added carbon atom in amorphous WN, mean value for the set of cells by r2SCAN on a learned potential's geometries (remark: a learned potential made the glass; too high, as those sites weren't relaxed in DFT) → median ΔE of the other sites relative to the lowest-energy site 3.07 eV
NbSi2 (space group P6222, hexagonal), Mn impurity, rich limits from the elemental reference phases or the onset of spontaneous vacancy formation, neglecting secondary compound phases by RPBE on r2SCAN geometries (remark: the same calculation in r2SCAN missed its lab check; this route is in doubt) → activation energy for Nb-vacancy-mediated diffusion at equilibrium under Nb-rich conditions, referenced to the most stable site 8.92 eV, activation energy for Nb-vacancy-mediated diffusion at equilibrium under Si-rich conditions, referenced to the most stable site 6.36 eV
o-HfO2 (space group Pca21, orthorhombic), Si substituting for Hf adjacent to C substituting for O, charge -1, spin 1/2, on the O site with 4 Hf at a mean 2.18 Å, about C1 symmetry, nucleus: O with 4 Hf at 2.11 to 2.29 Å, 2.75 Å from the atom with the most spin by DD-PBE0 on HSE06 geometries (remark: this charge is never the stable one; the electron may be partly the host's own; the sign means little, as η is near 1) → ¹⁷O quadrupolar coupling constant CQ -1.01 MHz
an N dangling bond (backed by two Si) near the interface of Si3N4 on Si(001), 1.6 Å into the amorphous Si3N4 from interface 1, total charge 0, reaction: N-H → bare N + H in a nearby bond by HISS (remark: one path at one site in one model; the bonds that change differ from those named; not checked against measurements) → activation energy of the forward reaction 2.61 eV
bare ZrN(100) following chlorine adsorption, 4.8 × 10¹⁴ cm⁻² Cl added, reaction Cl(g) → Cl(surface), 0.84 nm² surface cell by r2SCAN+rVV10 (remark: not checked against measurements) → average ΔE of reaction over the coverage range from zero to the present coverage -4.61 eV
HfO2 (polar orthorhombic Pca2₁) doped with Be on 3.12% of the cation sublattice and charge-balanced by vacancies on 1.56% of O sites, (001) layer under equibiaxial strain of 0%, one Hf31BeO63 special quasi-random cell, domain-wall-free polarization reversal through the tetragonal phase by r²SCAN (remark: not checked against measurements; the tetragonal structure is distorted) → switching barrier Eb 51.4 meV per formula unit, ΔE(reversed − initial), same dopant site occupancy 5.6 meV per formula unit, spontaneous polarisation along c, taken as half the switched charge 48.2 μC/cm2
missing O atom near the interface of noncrystalline SiO2 with the β-Ga2O3(-201) surface, 1.2 Å into the β-Ga2O3 from interface 2, total charge +1, reaction: H in the O vacancy → the vacancy + H on a nearby anion by HISS (remark: one path at one site in one model; not checked against measurements) → activation energy of the forward reaction 2.36 eV, activation energy of the reverse reaction 0.59 eV, reaction energy, ΔE 1.77 eV
solution-phase equilibrium [Fe(C5H7O2)(H2O)4]⁺ ⇄ [Fe(C5H7O2)(OH)(H2O)2] + H⁺ + H2O (solvent: water), ligand, in any protonation state: acetylacetonate by ωB97M-V/C-PCM//B3LYP-D4 with no outer waters and a literature proton hydration energy (remark: the same calculation in ωB97M-V/SMD missed its lab check) → acid dissociation constant (pKa) at 25 °C 9.9
Ta(110) (clean surface), surface Ta atom (bonded to H and 10 Ta, and to 2 C of the adsorbate; 0.1 Å above the adsorbate-free surface's top heavy atom) beside intact adsorbed acetylacetone (enol), 0.81 nm⁻² coverage by PBEsol ΔSCF on r2SCAN+rVV10 geometries (remark: its lab check passed, but had no case like this) → Ta 4f7/2 BE (vs. EF, one-point calibration to experiment) 22.13 eV, ΔBE(Ta 4f7/2) vs. the substrate peak 0.56 eV
Si(111), with one H on each top Si atom, after 5.2 exchanges per nm² of H for Cl, one impact of a neutral 25 eV Ar atom, incident along the normal, aimed at a point 0.1 Å from the highest Si atom, on a line that passes 0.10 Å from H 1.5 Å above the top and 0.10 Å from Si at the top, slab at 0 K, depths below the host's highest atom, negative above it by r2SCAN molecular dynamics (remark: one trajectory, not a mean) → E_kin,proj(t = 35.1 fs) 8.64 eV, E_kin,proj(t = 46.5 fs) 3.78 eV, E_kin,proj(t = 110 fs) 0.01 eV, E_kin,proj(t = 193.6 fs) 0.34 eV, E_kin,proj(t = 268.4 fs) 2.20 eV, E_kin,proj(t = 308 fs) 2.23 eV
4H-SiC (space group P63mc), Os on Si's site, 4H polytype, charge -1, spin 1/2, on the hexagonal site of Si, about Cs symmetry, nucleus: Os with 4 C at 2.00 to 2.06 Å, part of the defect and with the most spin by PBEsol on HSE06 geometries (remark: transition-metal guests' couplings missed their lab check; the orbital term is left out, and may be large; the isotropic part lacks core polarization) → Os-189 anisotropic HFCC b (A∥ = a + 2b) 67.0 MHz
a single Zr adatom at a close-packed step of Au(100) by r2SCAN+rVV10 (remark: this method missed its lab check on metal adatoms; the adatom is metastable, as it's lower once it enters or rearranges the surface) → adsorption energy at the step foot, relative to the free atom (negative = bound) -5.967 eV